First-principles data

formula	system	functional	remark	log10 of the uptake rate on Ru(0001) over that on hydroxylated Si3N4 at 150 °C	log10 of the uptake rate on Ru(0001) over that on hydroxylated Si3N4 at 250 °C	log10 of the uptake rate on Ru(0001) over that on hydroxylated Si3N4 at 350 °C
bare Ru(0001) versus β-Si3N4(0001) with 6.0 OH and 6.0 NH per nm²	initial uptake of bis(ethylcyclopentadienyl)ruthenium after the inhibitor acetic acid (100 Pa; a layer with a one-molecule gap in each cell wherever it stays), precursor at 10 Pa	transition-state theory on rev-vdW-DF2//r2SCAN+rVV10 (no better than guessing on published processes)	this method missed its lab check on sticking probabilities; first steps on ideal surfaces, not a film's selectivity; the slab has a lower form; this approach missed its lab check on selectivity; uptake on Ru(0001) is rough	10.2	6.9	4.8